Ti (P6/mmm) / DFT (PBEsol) / resistivity from phonons at 300 K (in the basal plane) 50.85 μΩ cm / resistivity from phonons at 300 K (along c) 50.20 μΩ cm / electron-phonon coupling constant λ 0.472 / electrons' mean free path at 300 K 3.213 nm [observed: Ti (P63/mmc): electron–phonon coupling constant = 0.38 (empirical, from tunnelling, Tc and specific heat); Ti (hexagonal, P63/mmc): resistivity = 45.4 μΩ cm (single crystal, in the basal plane, 298 K), resistivity = 48 μΩ cm (single crystal, along c, 298 K)]
LiInO2 (I41/amd) / r2SCAN meta-GGA / formation energy -1.99 eV/atom
β′-MgAg, under 2.5 GPa / EAM (force field) (remark: without LO-TO splitting) / highest zone-center phonon 251 cm-1
antifluorite lithium selenide (Fm-3m) / GLLB-SC / hole mass (harmonic mean over directions) 0.667 m_e
cubic diamond (carbon), biaxial ε_∥ = +1%, (001) plane / DFT (PBE) / hole mass (harmonic mean over directions) 0.339 m_e / energy relative to the unstrained cell 4.006 meV/atom / mean in-plane stress, positive in tension 11.02 GPa [observed: C (diamond, Fd-3m): hole mass = 1.1 m_e (single crystal, 1e+16 carriers per cm³, 300 K, type IIb, p-type, optical)]
W3Ag (Pm-3m) / DFT (PBEsol) / electron-phonon coupling constant λ 0.453 / electrons' mean free path at 300 K 7.242 nm
TiAg2Al (P4mm) / r2SCAN meta-GGA / density of states within about 0.2 eV of the Fermi level 0.552 states/eV per atom / mean Fermi velocity 4.301 10⁵ m/s / shear modulus (Hill average) 47.45 GPa / Young's modulus (Hill average) 125.0 GPa / elastic constant C11 183.3 GPa / elastic constant C12 68.75 GPa
Li2CuPb (F-43m) / r2SCAN meta-GGA (remark: without LO-TO splitting) / highest zone-center phonon 354 cm-1